DFT results

Ag2SiS2Se (Imm2, No. 44) was studied in PBEsol, where its harmonic mean of the directional hole effective masses equals 1.167 m_e.

HfVO4 (C2/m) (+1.6% biaxial strain in the (001) plane) was studied in PBEsol (remark: doubtful: the gap is so narrow that the bands may be inverted), where its harmonic mean of the directional hole effective masses equals 4.038 m_e.

ordered In2CS0.5Se0.5 (I-4, No. 82) was studied in SOGGA, where its harmonic mean of the directional hole effective masses equals 0.136 m_e, its VRH shear modulus G equals 35.80 GPa, its VRH-averaged elastic modulus E equals 94.15 GPa, its elastic stiffness c11 equals 118.0 GPa and its elastic stiffness c12 equals 68.54 GPa.

Within SG4, Zn3LiKO4 (Cm, No. 8) (+1% biaxial strain parallel to (001)) is found to have a harmonic mean of the directional hole effective masses of 1.087 m_e.

AlGa5P2Sb4 (C2, No. 5) (-1.6% biaxial strain parallel to (001)) was studied in PBEsol, where its harmonic mean of the directional hole effective masses equals 0.115 m_e, its E_strain equals 4.343 meV/atom and its mean in-plane normal stress in the tension-positive convention equals -1.669 GPa.

tetragonal CHN (I4mm) (at 3 GPa) was studied in MGGAC (remark: doubtful), where its harmonic mean of the directional hole effective masses equals 2.167 m_e.

Within PBEsol, CuAlS2 (P42/m) (on the lattice of CuAlSe2) is found to have a harmonic mean of the directional hole effective masses of 1.278 m_e, a VRH shear modulus G of 6.09 GPa, a VRH-averaged elastic modulus E of 13.94 GPa, an elastic stiffness c11 of 10.44 GPa and an elastic stiffness c12 of -1.18 GPa. In experiments on unstrained CuAlS2 (I-42d), the hole mass is 1.1 m_e (single crystal, heavy holes, topmost valence band V1, from exciton translation mass 1.0-1.3, exciton reflectivity analysis).

Cs2SrSnGeSe4 (Cm) was studied in r²SCAN (remark: doubtful), where its harmonic mean of the directional hole effective masses equals 0.544 m_e.

Within LDA, PtHfS4 (P1, No. 1) (under 6 GPa) is found to have a harmonic mean of the directional hole effective masses of 0.651 m_e.

cubic BZO (Pm-3m, No. 221) (-1% biaxial strain parallel to (110)) was studied in HSE06 (remark: doubtful), where its harmonic mean of the directional hole effective masses equals 1.193 m_e.

C4H6N4O3Se2 (P-1, No. 2) was studied in r2SCAN+rVV10 (remark: doubtful), where its harmonic mean of the directional hole effective masses equals 5.723 m_e.

Within LDA (VWN), CaTaNO2 (P4/mmm) is found to have a harmonic mean of the directional hole effective masses of 0.265 m_e.

Within r²SCAN, Zn5CdSe4Te2 (P31m, No. 157) (-0.8% biaxial strain parallel to (0001)) is found to have a harmonic mean of the directional hole effective masses of 0.296 m_e, an E_strain of 1.354 meV/atom and a mean in-plane normal stress in the tension-positive convention of -0.958 GPa.

C7H3F2N (P21/m, No. 11) (under 3 GPa) was studied in optB88-vdW (remark: doubtful), where its harmonic mean of the directional hole effective masses equals 2.578 m_e.

Within r2SCAN+D3(BJ), C26H8Br2F14N2O4 (P-1) (remark: doubtful) is found to have a harmonic mean of the directional hole effective masses of 4.446 m_e.

Within OFR2, mercury(II) metavanadate (HgV2O6) (Amm2, No. 38) (remark: doubtful) is found to have a harmonic mean of the directional hole effective masses of 1.971 m_e.